First-principles data

perfluoromethane phase II
functional: r2SCAN+D3(BJ)
calculated direct gap E_g,dir: 10.55 eV

Y3Pd2In3 (P-62m), -1.6% biaxial strain in the (0001) plane
functional: HSE06
remark: doubtful
energy difference ΔE with respect to the unstrained lattice: 4.684 meV per atom

AuInSe2 (I-42d)
functional: PET-MAD-S 1.6+D3(BJ) (machine-learned potential)
cell volume per atom: 27 Å3/atom

GeSi8C (R3m)
functional: PET-OMAD-S (machine-learned potential)
cell volume per atom: 18 Å3/atom